DFT results

TaRhZn (space group P63/mmc) by DFT-r2SCAN → bulk elastic modulus 213 GPa
Rh4Sb3As (space group No. 6) by DFT-r2SCAN → colour parameter L* 76, redness (a*) 0.00, CIE 1976 b* coordinate 5, CIELAB chroma 5